First-principles data

Crystal	Space group	Case	Functional	Calculated band gap [eV]	experiment
Ac1 As2 Li3	P-3m1, No. 164	-	HSE06	1.1	-
Be2SnGeBi4	I-4	-	r2SCAN	0.0	-
C1 N2 O1 Se2	P2_12_12_1, No. 19	-	HSE06+D3(BJ)	2.0	-
Cr1 F6 Ga1	P3, No. 143	-	HSE06	5.0	-
Zr2OsSi2	C2/m	-	HSE06	0.0	-
ordered Pb2ZnSe1.5Te1.5	C2/m, No. 12	under 6 GPa	r2SCAN	0.0	-
Fe3 Ni6 Pd1 Rh2	Pmm2, No. 25	-	HSE06	0.0	-
O5 Ta2	C2/m, No. 12	under 3 GPa	HSE06	3.5	O5 Ta2 (phase not stated) at ambient pressure: band gap 3.9 eV
C6H4ClNO2	P-1, No. 2	under 3 GPa	HSE06+D3	4.3	-
HfMoW2Si4	Pmmm	-	rMS-RPBEl	0.0	-
Hf2 S10 Sn1 Ti2	C2/m, No. 12	+0.8% (100) biaxial strain	rev-vdW-DF2	0.3	-
C24H16S2	P21/c	at 0.5 GPa	LDA	1.7	-